DFT results

PET-MAD, by classical dynamics predicts that LaZn11 (No. 141) (temperature: 1200) has a mean αL (300–1200 K) from uMLIP molecular dynamics of 27.1 ppm/K.